First-principles data

rev-vdW-DF2 with HSE06 band edges gives a Na atom occupying a Mg lattice site in Zn<sub>7</sub>MgSe<sub>8</sub> [F-43m] (ordered alloy, elemental reference states for all atomic chemical potentials) (remark: not checked against measurements) a formation energy with Fermi level in mid gap of 1.68 eV and a most stable charge with Fermi level in mid gap of -1 e.

HSE06 gives Sc on Al's site in In3AlAs4 [P-43m] (an ordered alloy, with the pure elements as reservoirs) (remark: a hybrid suits this metal reservoir poorly; not checked against measurements) a formation energy with Fermi level in mid gap of -0.73 eV, a most stable charge with Fermi level in mid gap of 0.00 e and a formation energy with Fermi level at valence band top (charge 0) of -0.73 eV.

r2SCAN+rVV10 with HSE06 band edges predicts that a Sb atom occupying a Mg lattice site in CdMg<sub>3</sub>Te<sub>4</sub> [P-43m] (ordered alloy, elemental reference states for all atomic chemical potentials) (remark: not checked against measurements) has a formation energy with Fermi level in mid gap of 3.18 eV and a most stable charge with Fermi level in mid gap of 1 e.

rev-vdW-DF2 with HSE06 band edges gives an Ag interstitial defect in zinc blende aluminum phosphide (chemical potentials referenced to the elemental phases) (remark: a lower state may be missing; not checked against measurements) a formation energy with Fermi level in mid gap of 1.96 eV and a most stable charge with Fermi level in mid gap of 1 e.

HSE06 gives an O interstitial defect in AlInP<sub>2</sub> [P-4m2] (chemical potentials referenced to the elemental phases) (remark: a lower state may be missing; not checked against measurements) a formation energy with Fermi level in mid gap of -2.04 eV, a most stable charge with Fermi level in mid gap of 0.00 e, a formation energy with Fermi level at valence band top (charge 0) of -2.04 eV and a formation energy with Fermi level at valence band top (charge -2) of 1.46 eV.

rev-vdW-DF2 with HSE06 band edges predicts that a W interstitial defect in Zn<sub>3</sub>MgSe<sub>4</sub> [P-43m] (ordered alloy, elemental reference states for all atomic chemical potentials) (remark: a lower state may be missing; not checked against measurements) has a formation energy with Fermi level in mid gap of 5.12 eV and a most stable charge with Fermi level in mid gap of 2 e.

rev-vdW-DF2 with HSE06 band edges gives an Ag atom occupying a Zn lattice site in ZnMgO<sub>2</sub> [Pmc2<sub>1</sub>] (ordered alloy, elemental reference states for all atomic chemical potentials) (remark: not checked against measurements) a formation energy with Fermi level in mid gap of 4.20 eV and a most stable charge with Fermi level in mid gap of 0.00 e.

rev-vdW-DF2 with HSE06 band edges predicts that an Ir atom occupying a Bi lattice site in Aurivillius-phase strontium bismuth tantalate [Cmc2<sub>1</sub>] (chemical potentials referenced to the elemental phases) (remark: not checked against measurements) has a formation energy with Fermi level in mid gap of 3.83 eV and a most stable charge with Fermi level in mid gap of 1 e.

r2SCAN with HSE06 band edges gives I on Se's site in zinc-blende ZnSe [F-43m] (with the pure elements as reservoirs) (remark: not checked against measurements) a formation energy with Fermi level in mid gap of 0.88 eV and a most stable charge with Fermi level in mid gap of 1 e.

rev-vdW-DF2 with HSE06 band edges gives a Mn interstitial defect in wurtzite cadmium sulfide (chemical potentials referenced to the elemental phases) (remark: a lower state may be missing; not checked against measurements) a formation energy with Fermi level in mid gap of 0.81 eV and a most stable charge with Fermi level in mid gap of 2 e.

HSE06 gives an Al interstitial defect in arsenic triselenide [C2/m] (chemical potentials referenced to the elemental phases) (remark: a lower state may be missing; not checked against measurements) a formation energy with Fermi level in mid gap of -1.05 eV, a most stable charge with Fermi level in mid gap of 1 e, a formation energy with Fermi level at valence band top (charge +3) of -2.01 eV and a formation energy with Fermi level at valence band top (charge +1) of -1.56 eV.

HSE06 gives a Li atom occupying an Al lattice site in Al<sub>8</sub>SbAs<sub>7</sub> [F-43m] (ordered alloy, 16e site, 4 As neighbours at a mean 2.48 Å, pure elements as reservoirs) (remark: not checked against measurements) a formation energy with Fermi level in mid gap of 1.39 eV, a most stable charge with Fermi level in mid gap of -2 e, a formation energy with Fermi level at valence band top (charge -1) of 2.63 eV and a formation energy with Fermi level at valence band top (charge -2) of 3.05 eV.